According to DFT-HSE06, orthorhombic ordered Si0.5Ge0.25Sn0.25 (Ama2) has a computed energy gap between occupied and unoccupied states of 0.049 eV.
At the r²SCAN+D3(BJ) level, a 2D sheet of monoclinic BBiCaS4 (C2/m) (2-layer slab) (remark: doubtful) shows a CBM effective mass of 0.40 m_0.
According to DFT-PBEsol, tetragonal C2Cr4Ge3La2Si (I4mm) has an electronic DOS in a window of about ±0.4 eV centered on the Fermi energy of 0.717 states/eV per atom, a spin polarisation near the Fermi level of 4.69 %, a largest atomic spin magnetic moment of 0.445 Bohr magnetons and a mixing energy relative to LaCr2Si2C and LaCr2Ge2C in the P4/mmm structure of 0.150 meV/atom.
According to DFT-r2SCAN, the (100) surface of LuCuCoP2 (I-4m2) (7.5 Å film) has an electronic DOS in a window of about ±0.2 eV centered on the Fermi energy of 0.475 states/eV per atom.
According to SG4, the (100) tetragonal CaCuMg surface (P4/nmm) (d_slab = 8.5 Å) (remark: doubtful: it includes the strain energy of another functional's geometry) has a surface energy γ of 0.82 J/m^2.
At the mBEEF level, the (010) orthorhombic Ir3LaMg3Y2 surface (Amm2) (d_slab = 12.5 Å) shows an electron work function of 3.09 eV.
According to DFT-PBEsol, triclinic AgBa4Hf2Li3S10 (P1) has a computed bandgap energy of 0.77 eV.
At the DFT-r2SCAN level, the (101) tetragonal Au2InZn2 surface (I4/mmm) (d_slab = 10.7 Å) shows an average nearest-neighbor distance ⟨dNN⟩ of 2.627 Å, a slab thickness between the outermost nuclei of 9.199 Å and a min. internuclear distance of 2.551 Å.